Calculated properties

non-crystalline RuO2 skin on Ru(0001) carrying 3.8 OH groups per nm² (native oxide of ruthenium, modelled), reaction MoCl5 → MoCl4* + Cl* at a full inhibitor layer of acetic acid (bound by AcOH + OH* → C2H3O2* + H2O; 3.8 per nm²), 1.57 nm² slab cell, gas phase at 10 Pa / transition-state theory on rev-vdW-DF2//r2SCAN+rVV10 (remark: not checked against measurements; its electronic state is in doubt; one patch of a glass that a learned potential made; other bonds change too; with estimated vibrations) / base-10 logarithm of the unimolecular rate constant from the adsorbed state in s⁻¹ at 400 °C 11.8 / log10 of the rate constant of the reverse reaction in s⁻¹ at 400 °C 8.2 / log10 of the forward turnover frequency in s⁻¹ at 400 °C, neglecting the reverse reaction 4.0
freestanding HfO2 membrane with (110) faces and 4 cation layers, derived from the polar oIII polymorph (Pca2_1), polar axis [001], no adsorbates / r2SCAN+rVV10 (remark: not checked against measurements) / average bond length of 2-fold coordinated surface O 1.99 Å / mean net Bader charge of surface O coordinated to 2 metal atoms -1.25 e / average bond length of 3-fold coordinated surface O 2.10 Å / mean net Bader charge of surface O coordinated to 3 metal atoms -1.31 e
underdense amorphous InGaZnO4 of density 5.24 g/cm³, In atom (with a share of the trapped electrons; neighbours O at 2.06, 2.09 and 2.25 Å; nearest metal In at 2.76 Å; 2.13 Å from the defect) at an O vacancy holding one H (charge -1; as H on metal; the missing O was bonded to 2 In and 2 Zn; nearest metals In at 1.5 Å, In at 2.1 Å, Zn at 2.5 Å, Zn at 2.6 Å and Ga at 3.9 Å) / r²SCAN (remark: not checked against measurements; a learned potential made the glass; metals trap two of the electrons, and in HSE06 such forms are almost never as stable as charge +1; without the cell's charged background, about 0.2 eV higher per unit of positive charge; with the core hole its sign may differ) / initial-state In 1s binding energy relative to the average for indium in the defect-free film 0.61 eV / initial-state indium 1s core-electron binding energy minus that of the same atom without the defect -0.51 eV
the reaction Al(CH3)3Cl* + WCl4* → Al(CH3)2Cl* + W(CH3)Cl4* on W(110) / r2SCAN+rVV10//rev-vdW-DF2 (remark: this method puts whole depositions too far uphill; a bond is so stretched that an adsorbate may be little more than its pieces) / reaction energy with each species adsorbed separately 0.45 eV
4H-carborundum, hydrogen–phosphorus complex (H_i–P_C), most stable geometry for each charge state / DD-r2SCAN (remark: the pair may not be bound; not checked against measurements) / (2+/0) charge transition level above the VBM 1.24 eV / pressure coefficient of ε(+2/0) − EV -3 meV/GPa / d(EC − ET)/dp, +2/0 level 6 meV/GPa
amorphous ZrSiO4 network, reaction Zr-O + H2O → Zr-OH + H-O of one molecule with one Zr-O bond, one typical site with d(Zr–O) = 2.12 Å, CN(attacked Zr) = 7 O, CN(leaving O) = 3 Zr, ∠Zr–O–Zr = 109° and 132° to this bond, no molecule present yet / r2SCAN+rVV10 (remark: a learned potential made the glass) / partial charge of the attacked zirconium from Bader analysis 2.70 e / net atomic charge of the leaving O from Bader analysis -1.31 e
an O vacancy in amorphous Ga-Zn oxide (Ga:Zn = 1:1), 162-atom sample no. 3 / DD-PBE0 + transition-state theory with r2SCAN prefactors (remark: a learned potential made the glass; not checked against measurements) / log10 of the defect diffusivity in cm²/s, charge +2, 100 °C -22.2 / log10 of the defect diffusivity in cm²/s, charge +2, 200 °C -17.4 / log10 of the defect diffusivity in cm²/s, charge +2, 300 °C -14.3 / log10 of the defect diffusivity in cm²/s, charge +2, 400 °C -12.2
cubic Al (aluminium) [Fm-3m], substitutional Mn (Al site) at the 1/2⟨110⟩ dislocation of edge character, b = 1/2⟨110⟩, line direction ⟨112⟩, slip plane (111), defect spacing of 9.8 Å along the line / PBEsol / shortest bond length of Mn at the dislocation core 2.55 Å / net charge of Mn at the dislocation core from Löwdin population analysis 0.45 e / Hirshfeld-projected atomic moment of manganese at the dislocation core 1.14 μB / separation between the most favourable binding site and the centre of the dislocation core 3.6 Å / Voronoi excess volume of its most favourable core site before segregation -2.0 %
gaseous CoCl(tmeda), name: chloro(tetramethylethylenediamine)cobalt / ωB97M-V//ωB97X-D3(BJ) (remark: not checked against measurements; an electronic state is unsure) / vertical ionisation energy (VIE) 5.67 eV
diamond cubic Si [Fd-3m], S on Si's site, in its lowest form at each charge / HSE06 / (+/0) charge transition level above the VBM 0.89 eV / pressure coefficient of ε(+1/0) − EV -7 meV/GPa / d(EC − ET)/dp, +1/0 level -11 meV/GPa; vs expt.: Si (Fd-3m): defect level below the conduction band = 0.61 eV (for S, donor)
elementary step AlH2I* + * → AlH2* + I* on Mo(110) / rev-vdW-DF2 (remark: this method missed its lab check; a bond is so stretched that an adsorbate may be little more than its pieces) / activation energy from the adsorbed reactant 0.04 eV
reaction 2 Al(C2H5)3(g) + 1/2 [RhCl3]2(g) → RhAl(s) + AlCl3(g) + 3 C2H4(g) + 3 C2H6(g) / CCSD(T) with measured sublimation enthalpies and rev-vdW-DF2's formation energy of the solid / 298 K reaction enthalpy -7.51 eV